- monoclinic CaCdI4 in P2/m, freestanding sheet, 1-layer: PBE+D3(BJ) cleavage energy 0.21 J/m^2
- orthorhombic PbSnS2 in Amm2, freestanding sheet, 3 layers thick: DFT-LDA cleavage energy 0.50 J/m^2